With ωB97X-D3(BJ), we obtain for an intermediate of the gas-phase protolysis HfI4 + (CH3)2NNH2 → Hf(CH3N(CH3)NH)I3 + HI (singlet, whose only reacting bonds are the old H-N and the new Hf-N) a distance between the H and I atoms that become bonded in the reaction of 2.11 Å and a Mayer bond order of the new H–I bond made by the reaction of 0.54.